{"compound": "TiPbO₃", "space_group": "#11", "system": "(100) surface, Pb termination above O", "method": "r²SCAN", "mean in-plane tensile surface stress [N/m]": 0.2}
{"compound": "Nb₂Ba₄TeO₁₂", "space_group": "#160", "system": "tellurium-site vacancy (V_Te)", "method": "r²SCAN with HSE06 band edges", "ε(-1/-2) − E_v [eV]": 2.56, "E_c − ε(-1/-2) [eV]": 1.87, "ε(-2/-4) − E_v [eV]": 3.23, "E_c − ε(-2/-4) [eV]": 1.20, "ε(-4/-6) − E_v [eV]": 3.46, "E_c − ε(-4/-6) [eV]": 0.97}
{"compound": "In₄Bi₂S₉", "space_group": "#11", "system": "(101) surface, Bi termination above S", "method": "r²SCAN+rVV10", "E_surf [J m-2]": 0.40}
{"compound": "Pt₂TlSe₃", "space_group": "#164", "system": "oxygen incorporated on the selenium sublattice (O_Se)", "method": "r²SCAN with HSE06 band edges", "N_unpaired (q = 0)": 0.00, "N_unpaired (q = -1)": 1, "N_unpaired (q = -2)": 0.00}